| Crystal | Space group | Case | Theory | Maximum atom-resolved spin moment [Bohr magnetons] |
|---|---|---|---|---|
| iron antimonate | Cmmm, no. 65 | - | LDA | 3.683 |
| VZnF<sub>5</sub> | C2/c, no. 15 | - | GGA-PBEsol | 1.810 |
| chromium thiophosphate | - | 2D slab | r²SCAN | 3.005 |
| ordered Ge<sub>1.5</sub>Si<sub>1.5</sub>N<sub>4</sub> | P31c, no. 159 | neutral nitrogen vacancy (V<sub>N</sub>) (next to 3 Si), supercell of 28 atoms | r²SCAN | 0.110 |